Formula & Symmetry & Functional & Cell volume per atom [Å³/atom] \\
\hline
GeSi2C2Sn & No. 44 & DFT-PBEsol & 14.7 \\